First-principles data

Q: What does r²SCAN+rVV10 give for the etch step (*O)3Si(OH) + HF(g) → (*O)2SiF(OH) + *OH (HF breaking the Si-O back bond) on a-SiO2 with 2.1 OSiMe3/nm² and 2.1 OH/nm² (at the silicon atom originally bound to oxygen at 1.60, 1.61, 1.62 and 1.65 Å, with the 1.60 Å bond being cleaved, 1.45 nm² slab model) (remark: one patch of a glass that a learned potential made; one site of one small amorphous model; charges from the smooth valence density)?
A: The net charge of the gas-derived atoms at the transition state from Bader analysis is -0.12 e and the total Bader charge Q of the gas-derived atoms in the adsorbed-product structure is -0.19 e.

Q: What does r²SCAN+rVV10 give for the etch step *NH + HBr(g) → Br (on 1 Si) + *NH-H (HBr splitting its H-Br bond; once the site has reacted with 1 HBr) on uncovered (0001) surface of beta-phase Si3N4 (simulation box with 1.50 nm² in-plane area) (remark: the surface is metastable, as it has a lower form; charges from the smooth valence density)?
A: The net charge of the gas-derived atoms at the transition state from Bader analysis is 0.03 e and the total Bader charge Q of the gas-derived atoms in the adsorbed-product structure is -0.19 e.